{"formula": "Cs2V3O8", "sg": "P4bm", "xc": "r²SCAN+U", "bulk modulus K [GPa]": 43}
{"formula": "Eu2MgTcO6", "sg": "C2/m", "xc": "DFT-r2SCAN", "calculated VBM-to-CBM gap of the insulating spin channel [eV]": 3.16}
{"formula": "BaNi2As4", "sg": "Fddd", "xc": "DFT-r2SCAN", "formation energy per atom [eV atom⁻¹]": -0.6}
{"formula": "MnThBr", "sg": "P-3m1", "xc": "r²SCAN+rVV10", "E_hull [meV atom⁻¹]": 29, "atomization energy per atom [eV atom⁻¹]": 4.58, "density [g cm⁻³]": 7.34, "SOC-corrected formation energy [eV atom⁻¹]": -0.820}